DFT results

Calculations on Ba2NiZn (R3m) with r2SCAN+rVV10 yield a barrier height for layer gliding of 0.65 meV/Å^2 and an energy barrier for interlayer sliding at the more resistant gap if two exist of 0.65 meV/Å^2.